1. sodium calcium uranium oxide (Na6Ca3U2O12) (C2, monoclinic), (100)-oriented surface: r2SCAN surface energy σ 1.25 J/m2